First-principles data

CoCl2(10-14) with one added CoCl2 unit, added Co atom (originally bonded to 4 Cl) carrying 1 NMe3, 1.49 nm² cell by r2SCAN+rVV10 -> q_Bader(Co) 1.16 e, total Bader charge on the ligands 0.17 e, outward atomic displacement of Co 0.65 angstrom, minimum Co-surface bond length 2.22 angstrom, number of surface atoms still bonded to the Co atom 3
Si-I, zinc-fluorine pair (Zn_Si–Fᵢ), spin magnetic moments of 2 and 1 μB in charge states +1 and 0, respectively by HISS + one-dimensional multiphonon theory with HSE06 coupling (remark: the spin is unsure; from an extrapolated curve; such values missed their lab check badly, and real capture can be far faster) -> hole-capture cross section of the 0 charge state at 300 K, direct multiphonon process 4.1e-14 cm²
2H-AlN, germanium-silicon pair (GeAl–SiAl), in the q = -2 charge state by r2SCAN (remark: such values missed their lab check) -> initial-state N 1s core-level shift ΔEB with respect to the perfect crystal for the atom at 1.5 Å from the defect centre -1.84 eV, initial-state N 1s core-level shift ΔEB with respect to the perfect crystal for the atom at 2.1 Å from the defect centre -0.01 eV, initial-state N 1s core-level shift ΔEB with respect to the perfect crystal for the atom at 2.4 Å from the defect centre -1.36 eV, initial-state N 1s core-level shift ΔEB with respect to the perfect crystal for the atom at 2.5 Å from the defect centre -1.42 eV, mean initial-state N 1s binding energy shift of 2 atoms at 3.2 Å from the defect centre, relative to the pristine crystal -0.12 eV, initial-state N 1s core-level shift ΔEB with respect to the perfect crystal for the atom at 4.0 Å from the defect centre -2.14 eV
Mo₃Si (space group Pm-3n, cubic), V_Mo–He complex, He at Mo vacancy, 2 Mo and 4 Si neighbours, vacancy formation included, He gas and elemental Mo references by r2SCAN (remark: not checked against measurements) -> heat of solution without zero-point correction 3.67 eV, solution energy E_sol including zero-point energy 3.76 eV